the (100) orthorhombic TaWMo4 surface (Cmmm) (4.5 Å thick film) was studied in MS-PBEl, where its E_vac − EF equals 4.36 eV.
the (101) tetragonal Sc4ZrRu5 surface (P4/mmm) (12.5 Å thick film) was studied in hybrid DFT (HSE06), where its E_vac − EF equals 3.46 eV.
the (100) orthorhombic Ti3AuAl2 surface (Cmmm) (7.8 Å thick film) was studied in r2SCAN+D3(BJ)+SOC, where its E_vac − EF equals 4.07 eV.
Within hybrid DFT (HSE06), a (010) film of Sc2NiAs (about 9 Å thick, orientation given in the ordered crystal's axes, with gold in place of the outermost nickel) is found to have an E_vac − EF of 3.98 eV.
Within r2SCAN+D3(BJ), the (101) tetragonal CuGaAl surface (P4/nmm) (9.9 Å thick film) is found to have an E_vac − EF of 4.28 eV.
the (110) cubic AgInBi surface (F-43m) (12.0 Å thick film) was studied in DFT-PBEsol, where its E_vac − EF equals 4.26 eV.
A (001) film of NiHfAs2 (about 13 Å thick (on the ordered crystal's own axes), with P for the outermost As) was studied in hybrid DFT (HSE06), where its E_vac − EF equals 4.61 eV.
the (110) tetragonal HfTiMnRh surface (P4mm) (8.7 Å thick film) was studied in DFT-PBEsol, where its E_vac − EF equals 4.34 eV.
the (11-20) rhombohedral RhTeS2 surface (R-3m) (7.1 Å thick film) was studied in GAM, where its E_vac − EF equals 4.94 eV.
the (10-10) hexagonal La3FeAl3Si2 surface (P-62m) (6.1 Å thick film) was studied in hybrid DFT (HSE06), where its E_vac − EF equals 2.75 eV.
A (11-20) film of ScInAl (t ≈ 14 Å, outermost Al atoms replaced with Mg) was studied in DFT-PBEsol, where its E_vac − EF equals 4.14 eV.
The (010) surface of Ta2Ti3C5 (Immm) (8.7 Å film) was studied in hybrid DFT (HSE06), where its E_vac − EF equals 3.80 eV.
Within DFT-PBEsol, the (110) tetragonal ordered MgZr0.5Ti0.5 surface (P4mm) (6.3 Å thick film) is found to have an E_vac − EF of 3.54 eV.
Within MS-PBEl, the (100) orthorhombic TiHf2NbO8 surface (Cmmm) (10.1 Å thick film) is found to have an E_vac − EF of 4.77 eV.
Within DFT-PBEsol, the (110) surface of Cr3Pd2 (I4/mmm) (3.9 Å film) (remark: doubtful: the cells may be in different spin or electronic states, so their differences needn't come from the stated change) is found to have an E_vac − EF of 5.01 eV.
The (101) surface of SrCo2Sb2 (I4/mmm) (8.0 Å film) was studied in hybrid DFT (HSE06) (remark: doubtful), where its E_vac − EF equals 4.94 eV.